φ-AgIn2, (100)-oriented surface, 13.6 Å thick by PBEsol → vacuum work function 4.07 eV
MgTiTa in P4/nmm, (110)-oriented surface, 9.2 Å thick by HSEsol → vacuum work function 4.16 eV
Pt2Cu in R-3m, (10-11)-oriented surface, 11.6 Å thick by BEEF-vdW → vacuum work function 5.69 eV
Ta8Nb3 in C2/m, (110)-oriented surface, 8.9 Å thick by PBEsol → vacuum work function 4.16 eV
CdHg2Te3 in F222, (110)-oriented surface, 4.5 Å thick by HSE06 → vacuum work function 4.46 eV
TiPdGe in P6_3mc, (11-20)-oriented surface, 6.3 Å thick by PBEsol → vacuum work function 4.73 eV
Ca6AuSb2, (10-10) slab, ca. 14 Å thick, in the ordered crystal's own setting, outermost Ca sites occupied by Ba by HSE06 (remark: doubtful: this k-mesh is coarse for a metal) → vacuum work function 1.87 eV
ScCoBN in P4/nmm, (100) surface, 8.2 Å film by HSE06 → vacuum work function 3.77 eV
TaRh2Al, (110) slab, ~10 Å thick by r2SCAN → vacuum work function 4.67 eV
BaAg2Sb2 in P4/nmm, (110)-oriented surface, 9.5 Å thick by PBEsol+D3(BJ) → vacuum work function 4.03 eV
PtAg5, (10-10) film, about 13 Å thick ({11-20} on the underlying hexagonal axes), with Hg for the outermost Ag by BLYP → vacuum work function 2.56 eV
Y5PtZn4 in P4/mmm, (101)-oriented surface, 10.4 Å thick by r2SCAN → vacuum work function 3.38 eV